Simulation summary

Formula  Space group  System  Method  Remark  Interaction energy of the pair (negative for attraction) [eV]
Mg6FePd5In2 intermetallic  No. 1  dopants on nearby sites  PET-OMat-S (machine-learned potential)  -  -0.120
Ta5MoIr6  Cm  close pair  SevenNet-0 (machine-learned potential)  -  0.155
Cu2As2ClF9  No. 1  dopants on mutually distant sites  r2SCANh  not the ground state; doubtful: it includes the strain energy of another functional's geometry  -0.114
Cu10In5B5As2S18  No. 1  dopants on mutually distant sites  OFR2  doubtful: it includes the strain energy of another functional's geometry  -0.021
FeGe5N6O3  No. 1  intermediate defect pair  r2SCAN+rVV10  doubtful: it includes the strain energy of another functional's geometry  -0.015
Ir4NbSn7  Immm  close pair  optPBE-vdW  doubtful: it includes the strain energy of another functional's geometry  0.135
ordered Cd1.5Zn6.5AuSe6Te3  No. 8  intermediate defect pair  PBEsol  doubtful: the reference from which the result counts may be unsound  -0.176
Mo10B5C  No. 3  dopants on nearby sites  r²SCAN  doubtful: the cell, or its vacuum, may be too small for this result  -0.380